Crystal	Case	Theory	Remark	Minimum segregation energy over all sites, relative to an interstitial site in bulk W (negative if bound) [eV]
N-doped Σ3 (112)[11̄0] symmetric tilt grain boundary in bcc W	one solute atom per 0.74 nm²	RPBE	the same calculation in r2SCAN missed its lab check	-1.68